Within one-shot HSE06 on r2SCAN+rVV10 orbitals and geometries, an unsupported 6-cation-layer HfO2 (-111) slab cleaved from the monoclinic P21/c phase (clean surfaces, 2 In substituting for Hf and 1 O vacancy per 44 Å² cell, dopants in the subsurface (second) cation layer) (remark: not checked against measurements; includes a move of the O vacancy to the surface) is found to have an E_sol(In) per In, bixbyite In2O3 absorbed, monoclinic HfO2 expelled of 0.741 eV per In.